DFT results

PBEsol+DMFT run on Sc3TaCo4 [P4/mmm] finished: largest lasting magnetic moment of any d shell in the paramagnetic regime = 0.367 μ_B, largest instantaneous d-electron local moment = 1.465 μ_B
PBEsol+DMFT run on rhombohedral CoMgO₃(0001) slab [R3̄, no. 148], 9.0 Å film finished: largest lasting magnetic moment of any d shell in the paramagnetic regime = 0.983 μ_B, largest instantaneous d-electron local moment = 1.566 μ_B
PBEsol+DMFT run on cubic RuMnTiSi [F4̄3m, no. 216], neutral Ru-on-Ti antisite defect, 32-atom cell finished: largest lasting magnetic moment of any d shell in the paramagnetic regime = 1.160 μ_B, largest instantaneous d-electron local moment = 2.129 μ_B
PBEsol+DMFT run on NbRh [P4/mmm], (101) surface, 9.1 Å film finished: largest lasting magnetic moment of any d shell in the paramagnetic regime = 0.198 μ_B, largest instantaneous d-electron local moment = 1.774 μ_B, quasiparticle mass enhancement = 1.149
PBEsol+DMFT run on tetragonal Pt₃MnLa₂As₄ [P4̄m2, no. 115], neutral As-site vacancy (site 2 of 3), 30-atom cell (remark: not the ground state) finished: largest lasting magnetic moment of any d shell in the paramagnetic regime = 3.464 μ_B, largest instantaneous d-electron local moment = 3.617 μ_B
PBEsol+DMFT run on AlTi₂N MAX phase, Cl-for-N substitution, 1 in 8 finished: largest lasting magnetic moment of any d shell in the paramagnetic regime = 0.102 μ_B, largest instantaneous d-electron local moment = 1.611 μ_B
PBEsol+DMFT run on tetragonal SnV(001) slab [I4/mmm, no. 139], 14.8 Å film finished: largest lasting magnetic moment of any d shell in the paramagnetic regime = 0.280 μ_B, largest instantaneous d-electron local moment = 1.926 μ_B, quasiparticle mass enhancement = 1.290
PBEsol+DMFT run on Mn2ZnC [P63/mmc], (10-10) surface, 4.9 Å film finished: largest lasting magnetic moment of any d shell in the paramagnetic regime = 3.092 μ_B, largest instantaneous d-electron local moment = 3.358 μ_B
PBEsol+DMFT run on ilmenite nickel titanate, Bi-for-Ti substitution, 1 in 8 (remark: not the ground state) finished: largest lasting magnetic moment of any d shell in the paramagnetic regime = 1.848 μ_B, largest instantaneous d-electron local moment = 1.894 μ_B
PBEsol+DMFT run on rhombohedral CrTi₃Cu₂S₈ [R3̄m, no. 166], Te-for-S substitution (next to 1 Cu and 3 Ti), 1 in 16 (remark: not the ground state) finished: largest lasting magnetic moment of any d shell in the paramagnetic regime = 3.293 μ_B, largest instantaneous d-electron local moment = 3.503 μ_B
PBEsol+DMFT run on monoclinic Mo₂VTaS₆Se₂ [Pm, no. 6] finished: largest lasting magnetic moment of any d shell in the paramagnetic regime = 0.812 μ_B, largest instantaneous d-electron local moment = 1.924 μ_B, quasiparticle mass enhancement = 1.599
PBEsol+DMFT run on tetragonal PdPt₆Fe [P4/mmm, no. 123], neutral Pd-site vacancy, 32-atom cell finished: largest lasting magnetic moment of any d shell in the paramagnetic regime = 2.962 μ_B, largest instantaneous d-electron local moment = 3.090 μ_B